crystal & symmetry & system & method & remark & result \\
\hline
MnAl2TiO6 & R3 & +1% biaxial strain in the (0001) plane & DFT-PBEsol & not the ground state & largest spin moment on one atom 4.057 μB; energy relative to the unstrained cell 2.699 meV/atom; mean in-plane stress, positive in tension 4.523 GPa \\
Ba₂LuWO₆ & Fm3̄m, No. 225 & - & PET-OMAD-S (machine-learned potential) & without LO-TO splitting & highest zone-center phonon 752 cm⁻¹ \\
Ga₄AlP₃As₂ & Imm2, No. 44 & - & DFT-PBEsol & - & longitudinal speed of sound in a polycrystal 5.750 km/s; transverse speed of sound in a polycrystal 3.326 km/s; elastic Debye temperature 397.3 K \\
BaEu₂Cu₆Al₃ & C2/m, No. 12 & ε_biax = +1.2% in the (010) plane & TM & - & calculated band gap 0.00 eV \\